1. Ga<sub>2</sub>AuPtLa in P4/nmm: PBEsol with spin–orbit coupling TCR at 300 K 0.34 % per K, specific electrical resistance at 77 K 11 μΩ-cm, 8 nm wire resistivity at 300 K along the best of three axes 48 μΩ-cm, current-weighted carrier mean free path ℓ (300 K) 2.9 nm, Drude scattering time τ at 300 K 5.4 fs, Wiedemann–Franz estimate of κ<sub>e</sub> at T = 300 K 14 W/mK
2. InAgLi<sub>2</sub> in F-43m: DFT (r2SCAN) TCR at 300 K 0.37 % per K, specific electrical resistance at 77 K 1.4 μΩ-cm, 8 nm wire resistivity at 300 K along the best of three axes 20 μΩ-cm, current-weighted carrier mean free path ℓ (300 K) 13 nm, Drude scattering time τ at 300 K 11 fs, Wiedemann–Franz estimate of κ<sub>e</sub> at T = 300 K 92 W/mK
3. CuRu<sub>4</sub>Nb<sub>3</sub> in I4/mmm: DFT (r2SCAN) TCR at 300 K 0.37 % per K, specific electrical resistance at 77 K 4.2 μΩ-cm, 8 nm wire resistivity at 300 K along the best of three axes 69 μΩ-cm, current-weighted carrier mean free path ℓ (300 K) 20 nm, Drude scattering time τ at 300 K 21 fs, Wiedemann–Franz estimate of κ<sub>e</sub> at T = 300 K 24 W/mK
4. YPd2Al in P63/mmc: DFT (r2SCAN) TCR at 300 K 0.36 % per K, specific electrical resistance at 77 K 2.7 μΩ-cm, 8 nm wire resistivity at 300 K along the best of three axes 24 μΩ-cm, current-weighted carrier mean free path ℓ (300 K) 7.7 nm, Drude scattering time τ at 300 K 11 fs, Wiedemann–Franz estimate of κ<sub>e</sub> at T = 300 K 44 W/mK
5. InHf<sub>3</sub> in Pm-3m: DFT (r2SCAN) TCR at 300 K 0.35 % per K, specific electrical resistance at 77 K 6.6 μΩ-cm, 8 nm wire resistivity at 300 K along the best of three axes 52 μΩ-cm, current-weighted carrier mean free path ℓ (300 K) 4.6 nm, Drude scattering time τ at 300 K 11 fs, Wiedemann–Franz estimate of κ<sub>e</sub> at T = 300 K 21 W/mK
6. LaGe5 in Immm: DFT (r2SCAN) TCR at 300 K 0.35 % per K, specific electrical resistance at 77 K 7.7 μΩ-cm, 8 nm wire resistivity at 300 K along the best of three axes 44 μΩ-cm, current-weighted carrier mean free path ℓ (300 K) 3.5 nm, Drude scattering time τ at 300 K 3.4 fs, Wiedemann–Franz estimate of κ<sub>e</sub> at T = 300 K 20 W/mK
7. Sc5GeS4 in I4/m: DFT (r2SCAN) TCR at 300 K 0.38 % per K, specific electrical resistance at 77 K 2.8 μΩ-cm, 8 nm wire resistivity at 300 K along the best of three axes 34 μΩ-cm, current-weighted carrier mean free path ℓ (300 K) 5.8 nm, Drude scattering time τ at 300 K 8.6 fs, Wiedemann–Franz estimate of κ<sub>e</sub> at T = 300 K 30 W/mK
8. L12 Ir<sub>3</sub>Ta in Pm-3m: PBEsol with spin–orbit coupling TCR at 300 K 0.36 % per K, specific electrical resistance at 77 K 1.4 μΩ-cm, 8 nm wire resistivity at 300 K along the best of three axes 27 μΩ-cm, current-weighted carrier mean free path ℓ (300 K) 15 nm, Drude scattering time τ at 300 K 19 fs, Wiedemann–Franz estimate of κ<sub>e</sub> at T = 300 K 75 W/mK
9. NiTiAs in Pnma: DFT (r2SCAN) TCR at 300 K 0.37 % per K, specific electrical resistance at 77 K 14 μΩ-cm, 8 nm wire resistivity at 300 K along the best of three axes 89 μΩ-cm, current-weighted carrier mean free path ℓ (300 K) 2.3 nm, Drude scattering time τ at 300 K 11 fs, Wiedemann–Franz estimate of κ<sub>e</sub> at T = 300 K 7.4 W/mK
10. Nb5Al2C3 in R-3m: DFT (r2SCAN) TCR at 300 K 0.44 % per K, specific electrical resistance at 77 K 2.7 μΩ-cm, 8 nm wire resistivity at 300 K along the best of three axes 34 μΩ-cm, current-weighted carrier mean free path ℓ (300 K) 8.7 nm, Drude scattering time τ at 300 K 15 fs, Wiedemann–Franz estimate of κ<sub>e</sub> at T = 300 K 25 W/mK
11. Bi<sub>2</sub>Ni in C2/m: PBEsol with spin–orbit coupling TCR at 300 K 0.34 % per K, specific electrical resistance at 77 K 10 μΩ-cm, 8 nm wire resistivity at 300 K along the best of three axes 45 μΩ-cm, current-weighted carrier mean free path ℓ (300 K) 4.4 nm, Drude scattering time τ at 300 K 8.4 fs, Wiedemann–Franz estimate of κ<sub>e</sub> at T = 300 K 16 W/mK
12. ordered W<sub>0.75</sub>Mo<sub>0.25</sub> in I4/mmm: PBEsol with spin–orbit coupling TCR at 300 K 0.37 % per K, specific electrical resistance at 77 K 0.77 μΩ-cm, 8 nm wire resistivity at 300 K along the best of three axes 17 μΩ-cm, current-weighted carrier mean free path ℓ (300 K) 16 nm, Drude scattering time τ at 300 K 16 fs, Wiedemann–Franz estimate of κ<sub>e</sub> at T = 300 K 120 W/mK
13. AlSrSi in P-6m2: DFT (r2SCAN) TCR at 300 K 0.36 % per K, specific electrical resistance at 77 K 9.2 μΩ-cm, 8 nm wire resistivity at 300 K along the best of three axes 56 μΩ-cm, current-weighted carrier mean free path ℓ (300 K) 4.1 nm, Drude scattering time τ at 300 K 6.1 fs, Wiedemann–Franz estimate of κ<sub>e</sub> at T = 300 K 15 W/mK
14. Al<sub>2</sub>Sr<sub>3</sub>Si<sub>2</sub> in Immm: DFT (r2SCAN) TCR at 300 K 0.37 % per K, specific electrical resistance at 77 K 7.9 μΩ-cm, 8 nm wire resistivity at 300 K along the best of three axes 49 μΩ-cm, current-weighted carrier mean free path ℓ (300 K) 8.5 nm, Drude scattering time τ at 300 K 16 fs, Wiedemann–Franz estimate of κ<sub>e</sub> at T = 300 K 13 W/mK
15. CaSn in Cmcm: PBEsol with spin–orbit coupling TCR at 300 K 0.35 % per K, specific electrical resistance at 77 K 7.8 μΩ-cm, 8 nm wire resistivity at 300 K along the best of three axes 51 μΩ-cm, current-weighted carrier mean free path ℓ (300 K) 7.5 nm, Drude scattering time τ at 300 K 13 fs, Wiedemann–Franz estimate of κ<sub>e</sub> at T = 300 K 18 W/mK
16. CuPtBa<sub>2</sub> in R3m: PBEsol with spin–orbit coupling TCR at 300 K 0.34 % per K, specific electrical resistance at 77 K 9.4 μΩ-cm, 8 nm wire resistivity at 300 K along the best of three axes 52 μΩ-cm, current-weighted carrier mean free path ℓ (300 K) 5.1 nm, Drude scattering time τ at 300 K 12 fs, Wiedemann–Franz estimate of κ<sub>e</sub> at T = 300 K 17 W/mK
17. IrAuSn2 in P-3m1: DFT (r2SCAN) TCR at 300 K 0.34 % per K, specific electrical resistance at 77 K 2.8 μΩ-cm, 8 nm wire resistivity at 300 K along the best of three axes 19 μΩ-cm, current-weighted carrier mean free path ℓ (300 K) 8.9 nm, Drude scattering time τ at 300 K 8.7 fs, Wiedemann–Franz estimate of κ<sub>e</sub> at T = 300 K 56 W/mK
18. W<sub>3</sub>Ta in P4/mmm: PBEsol with spin–orbit coupling TCR at 300 K 0.37 % per K, specific electrical resistance at 77 K 0.61 μΩ-cm, 8 nm wire resistivity at 300 K along the best of three axes 19 μΩ-cm, current-weighted carrier mean free path ℓ (300 K) 26 nm, Drude scattering time τ at 300 K 25 fs, Wiedemann–Franz estimate of κ<sub>e</sub> at T = 300 K 160 W/mK
19. ThPt in Cmcm: DFT (r2SCAN) TCR at 300 K 0.34 % per K, specific electrical resistance at 77 K 3.3 μΩ-cm, 8 nm wire resistivity at 300 K along the best of three axes 25 μΩ-cm, current-weighted carrier mean free path ℓ (300 K) 9.2 nm, Drude scattering time τ at 300 K 13 fs, Wiedemann–Franz estimate of κ<sub>e</sub> at T = 300 K 50 W/mK
20. Bi<sub>6</sub>Rh<sub>7</sub>La<sub>4</sub> in Im-3m: DFT (r2SCAN) TCR at 300 K 0.34 % per K, specific electrical resistance at 77 K 23 μΩ-cm, 8 nm wire resistivity at 300 K along the best of three axes 130 μΩ-cm, current-weighted carrier mean free path ℓ (300 K) 2.5 nm, Drude scattering time τ at 300 K 7.4 fs, Wiedemann–Franz estimate of κ<sub>e</sub> at T = 300 K 6.9 W/mK
21. PtSbS in P2<sub>1</sub>3: PBEsol with spin–orbit coupling TCR at 300 K 0.36 % per K, specific electrical resistance at 77 K 12 μΩ-cm, 8 nm wire resistivity at 300 K along the best of three axes 120 μΩ-cm, current-weighted carrier mean free path ℓ (300 K) 5.4 nm, Drude scattering time τ at 300 K 9.0 fs, Wiedemann–Franz estimate of κ<sub>e</sub> at T = 300 K 10 W/mK
22. Co<sub>2</sub>LaB<sub>2</sub> in I4/mmm: DFT (r2SCAN) TCR at 300 K 0.42 % per K, specific electrical resistance at 77 K 2.9 μΩ-cm, 8 nm wire resistivity at 300 K along the best of three axes 31 μΩ-cm, current-weighted carrier mean free path ℓ (300 K) 6.9 nm, Drude scattering time τ at 300 K 14 fs, Wiedemann–Franz estimate of κ<sub>e</sub> at T = 300 K 32 W/mK
23. AlGaZnHf in Pmmm: PBEsol with spin–orbit coupling TCR at 300 K 0.37 % per K, specific electrical resistance at 77 K 1.1 μΩ-cm, 8 nm wire resistivity at 300 K along the best of three axes 26 μΩ-cm, current-weighted carrier mean free path ℓ (300 K) 20 nm, Drude scattering time τ at 300 K 19 fs, Wiedemann–Franz estimate of κ<sub>e</sub> at T = 300 K 99 W/mK
24. Al<sub>4</sub>ZrC<sub>4</sub> in P-3m1: DFT (r2SCAN) TCR at 300 K 0.48 % per K, specific electrical resistance at 77 K 6.7 μΩ-cm, 8 nm wire resistivity at 300 K along the best of three axes 99 μΩ-cm, current-weighted carrier mean free path ℓ (300 K) 6.7 nm, Drude scattering time τ at 300 K 16 fs, Wiedemann–Franz estimate of κ<sub>e</sub> at T = 300 K 7.7 W/mK
25. SnAg<sub>3</sub> in Imm2: DFT (r2SCAN) TCR at 300 K 0.34 % per K, specific electrical resistance at 77 K 2.0 μΩ-cm, 8 nm wire resistivity at 300 K along the best of three axes 18 μΩ-cm, current-weighted carrier mean free path ℓ (300 K) 13 nm, Drude scattering time τ at 300 K 10 fs, Wiedemann–Franz estimate of κ<sub>e</sub> at T = 300 K 79 W/mK
26. Sn<sub>2</sub>Al<sub>2</sub>Sr<sub>3</sub> in Immm: PBEsol with spin–orbit coupling TCR at 300 K 0.35 % per K, specific electrical resistance at 77 K 11 μΩ-cm, 8 nm wire resistivity at 300 K along the best of three axes 57 μΩ-cm, current-weighted carrier mean free path ℓ (300 K) 7.9 nm, Drude scattering time τ at 300 K 15 fs, Wiedemann–Franz estimate of κ<sub>e</sub> at T = 300 K 12 W/mK
27. Heusler InNi<sub>2</sub>Mg: DFT (r2SCAN) TCR at 300 K 0.35 % per K, specific electrical resistance at 77 K 1.1 μΩ-cm, 8 nm wire resistivity at 300 K along the best of three axes 17 μΩ-cm, current-weighted carrier mean free path ℓ (300 K) 16 nm, Drude scattering time τ at 300 K 18 fs, Wiedemann–Franz estimate of κ<sub>e</sub> at T = 300 K 120 W/mK
28. MgY<sub>3</sub>N in Pm-3m: DFT (r2SCAN) TCR at 300 K 0.35 % per K, specific electrical resistance at 77 K 29 μΩ-cm, 8 nm wire resistivity at 300 K along the best of three axes 200 μΩ-cm, current-weighted carrier mean free path ℓ (300 K) 3.4 nm, Drude scattering time τ at 300 K 11 fs, Wiedemann–Franz estimate of κ<sub>e</sub> at T = 300 K 5.1 W/mK
29. Mo2Si in I4/mcm: DFT (r2SCAN) TCR at 300 K 0.38 % per K, specific electrical resistance at 77 K 4.5 μΩ-cm, 8 nm wire resistivity at 300 K along the best of three axes 27 μΩ-cm, current-weighted carrier mean free path ℓ (300 K) 3.1 nm, Drude scattering time τ at 300 K 6.0 fs, Wiedemann–Franz estimate of κ<sub>e</sub> at T = 300 K 21 W/mK
30. InZn<sub>2</sub>Rh<sub>4</sub>Hf in P4/mmm: DFT (r2SCAN) TCR at 300 K 0.36 % per K, specific electrical resistance at 77 K 1.3 μΩ-cm, 8 nm wire resistivity at 300 K along the best of three axes 21 μΩ-cm, current-weighted carrier mean free path ℓ (300 K) 39 nm, Drude scattering time τ at 300 K 48 fs, Wiedemann–Franz estimate of κ<sub>e</sub> at T = 300 K 97 W/mK
31. HfSc<sub>4</sub>N<sub>4</sub> in R-3m: PBEsol with spin–orbit coupling TCR at 300 K 0.48 % per K, specific electrical resistance at 77 K 1.2 μΩ-cm, 8 nm wire resistivity at 300 K along the best of three axes 29 μΩ-cm, current-weighted carrier mean free path ℓ (300 K) 7.5 nm, Drude scattering time τ at 300 K 15 fs, Wiedemann–Franz estimate of κ<sub>e</sub> at T = 300 K 31 W/mK
32. W in Pm-3n: DFT (r2SCAN) TCR at 300 K 0.37 % per K, specific electrical resistance at 77 K 1.8 μΩ-cm, current-weighted carrier mean free path ℓ (300 K) 14 nm, Drude scattering time τ at 300 K 19 fs, Wiedemann–Franz estimate of κ<sub>e</sub> at T = 300 K 58 W/mK, Drude plasma energy 4.4 eV [lab value: W (Im-3m): plasma energy = 6.4 eV]